When LaRh3 (R-3m) (r²SCAN geometry) is calculated with PBEsol + Boltzmann transport with a constant mean free path (remark: not checked against measurements), the relative resistivity change in a transverse magnetic field (orbital effect, averaged over three axes, B times mean free path of 100 T nm) is 3.1 %, the relative resistivity change in a transverse magnetic field (orbital effect, averaged over three axes, B times mean free path of 1000 T nm) is 66 %, the orbital magnetoresistance with field parallel to current (average of three axes, B times mean free path = 100 T nm) is 1.4 % and the orbital magnetoresistance with field parallel to current (average of three axes, B times mean free path = 1000 T nm) is 23 %.
When SiMe3(NHSiMe3) adsorbed on bare monoclinic ZrO2(-111) (0.75 intact molecules per nm²) is calculated with r²SCAN+rVV10 (remark: not checked against measurements; at best metastable, as a reacted form is lower in r2SCAN+rVV10), the adsorption energy E_ads (negative = exothermic) is -1.38 eV.
We ran ωB97X-D3(BJ) on gaseous BeBr2⁻ (doublet, anion of: beryllium dibromide) and found that its Be–Br distance (center to ligand) is 2.108 Å and its Br-Be-Br bond angle is 119 deg.
When Ta2PdSe6 (C2/m) (r²SCAN geometry, b < c < a setting) is calculated with LAK (remark: without dispersion, so weakly bound layers or chains may lie too far apart), the ρλ product (constant mean free path, from the direction-averaged conductivity) is 100 ×10⁻¹⁶ Ω m².
When the reaction O-H* + HfCl4 → O-HfCl3* + HCl at a full inhibitor layer of trimethoxy(propyl)silane (bound by Si(nPr)(OMe)3 + H* → SiC5H13O2* + CH4O; 2.0 per nm²) on a-TiO2 slab with 4.1 surface OH per nm² (1.46 nm² supercell, gas pressure 10 Pa) is calculated with transition-state theory on rev-vdW-DF2//r²SCAN+rVV10 (remark: not checked against measurements; from a constrained structure, not a true saddle; one patch of a glass that a learned potential made; the rate leaves out the wait in a deeper state, so may be far too fast; the top may be a constrained point on the way into the layer; with estimated vibrations), the Arrhenius parameter Ea for the rate constant from the adsorbed state at 250 °C is 0.97 eV, the log10 of the rate constant from the adsorbed state in s⁻¹ at 250 °C is 4.1 and the log10 γ (γ = reaction probability per collision) at 250 °C is -3.3.
When the reaction SiH4(g) + Cl* → SiH3* + HCl(g) (exchange with a surface group; the two bonds swap partners) at a surface Si atom that is rebonded to a step on Cl-covered Si(001)-2×1 with rebonded SB steps (4.73 nm² cell) is calculated with rev-vdW-DF2//r²SCAN+rVV10 (remark: not checked against measurements), the adsorption energy before reaction, E(adsorbed) − E(separated) is -0.23 eV, the reaction energy from separated reactants to separated products is 0.57 eV, the E_rxn with the gaseous product still adsorbed, relative to the separated reactants is 0.54 eV and the desorption energy of the gas-phase product is 0.03 eV.
When the removal of one surface atom as LaCl3(g) on hydroxylated h-La2O3(0001) (rearranged, surface OH) after OH → Cl substitution at 10.0 nm⁻² (cell area 1.20 nm²) is calculated with r²SCAN+rVV10 (remark: not checked against measurements; a rebuilt layer, which a real surface needn't reach; an upper bound), the E_rem, lowest value among the sites found, any ligands sourced from the surface is 5.21 eV.
We ran HSE06 on r²SCAN+rVV10 geometries on Y-doped, O-deficient tetragonal HfO2 (P42/nmc) with Y on 6.25% of cation sites and compensating vacancies on 1.56% of O sites (in-plane cell vectors of the polar phase's (111) plane scaled by 0% biaxial strain, own orientation of lowest energy, one special quasi-random Hf30Y2O63 cell) (remark: not checked against measurements; the tetragonal cell is distorted, and is tetragonal only on average) and found that its calculated electronic band gap (counting any defect levels) is 6.10 eV.
We ran r²SCAN-D4//ωB97X-D3(BJ) on the dissociative (e,2e) ionization of gas-phase Fe(PF3) to Fe⁺ and neutral PF3 (remark: not checked against measurements; a ground state's spin is unsure) and found that its thermochemical threshold Eth(0 K) is 8.53 eV.
We ran rev-vdW-DF2 on CH3CH(CH3)NC(CH2)NCH(CH3)CH3 on the Si-terminated (111) surface of CoSi2 and found that its q_ads (Bader) is -1.30 e, its work function shift on adsorption at 1 adsorbate per 1.49 nm² is -0.84 eV and its highest harmonic vibrational frequency of the adsorbate is 3167 cm-1.
When the reaction C5H15N2OSi* + H* → C5H16N2OSi at a full inhibitor layer of tris(dimethylamino)(methyl)silane (bound by SiMe(NMe2)3 + H* → SiC5H15N2* + C2H7N; 1.4 per nm²) on a-SiO2 slab with 4.1 surface OH per nm² (supercell area of 1.45 nm²) is calculated with ωB97M-V//r²SCAN+rVV10 (remark: r2SCAN+rVV10 missed its lab check on layers' densities and losses; one patch of a glass that a learned potential made; the slab has a lower form), the reaction energy after desorption of the gaseous product is 5.04 eV.
We ran RPBE ΔSCF on r²SCAN+rVV10 geometries on a W atom (in Cl3W; bonded to 3 Cl, and to 3 W of the surface) of reacted WCl5 (split into Cl3W (on W) and 2 × Cl (on W)) on bare W(110) (coverage 0.88 per nm²) (remark: not checked against measurements; other products may be lower; less sure for a transition metal in a compound) and found that its XPS chemical shift of W 4f7/2 vs. W bonded to 6 F in WF6(g) (adsorbate-free surface work function added) is -9.10 eV.